Simulation summary

Crystal; Case; Functional; Remark; Result
gaseous Ru(acac)3; name: tris(acetylacetonato)ruthenium; binary-encounter-Bethe (BEB) theory on Hartree-Fock orbitals with an ωB97M-V threshold; not checked against measurements; "electron-impact TICS at 8 eV 0.0948 Å²; electron-impact TICS at 10 eV 0.797 Å²; electron-impact TICS at 12 eV 2.08 Å²"
F-covered Ag(111) at a coverage of 13.9 F atoms/nm², starting from the clean surface; surface unit cell of 0.86 nm²; r2SCAN+rVV10; "a rebuilt layer, which a real surface needn't reach; from a provisional projection"; "ICOHP prior to modification, averaged over the intact Ag–Ag back bonds of a lifted surface Ag that ends up bound to 3 added F -0.62 eV; average ICOHP per intact back bond to Ag on the modified surface (raised surface Ag coordinated by 3 added F) -0.53 eV"
aqueous oxidation of the Si-Si bond of Si(AsH2)(SiH3)(OH)-SiH3 (a cluster model of silicon with arsenic) by H2O2; 1 M etchant, +3 explicit H2O, multi-step oxidation; PBE0-D3(BJ)/SMD//B3LYP-D4; this method missed its lab check; "Gibbs free energy of activation ΔG‡ at 25 °C for the greatest climb from the reactants or any previously reached minimum 83.7 kJ mol⁻¹; log10 of the pseudo-first-order Eyring rate constant per bond in s⁻¹ at 25 °C and 1 mol/L etchant -1.9"
aqueous SiH(OH)₂-H + HF reaction (Si-H cleavage); explicit solvation by 3 further H2O, 1 mol dm⁻³ etchant, by an associative mechanism; ωB97M-V/C-PCM//B3LYP-D4; "this method missed its lab check; the change with temperature is unreliable"; log10 of the pseudo-first-order Eyring rate constant per bond in s⁻¹ at 80 °C and 1 mol/L etchant 0.8